According to HSE06 on r2SCAN geometries, an O atom (bonded to 1 In and 2 Zn; to 2 In and 2 Zn without the defect; 2.52 Å from the defect) at an O vacancy holding one H (charge -1; as H on metal; the missing O was bonded to 1 In, 1 Ga and 2 Zn; nearest metals Ga at 1.9 Å, In at 2.2 Å, Zn at 2.2 Å, Zn at 2.7 Å and Zn at 3.6 Å) in non-crystalline InGaZnO4 formed by cooling at 270 kelvin per picosecond (remark: such values missed their lab check; a learned potential made the glass; it may ionize in a larger cell; metals trap two of the electrons, and in HSE06 such forms are almost never as stable as charge +1) has a ¹⁷O quadrupole coupling constant (C_Q) of 4.07 MHz.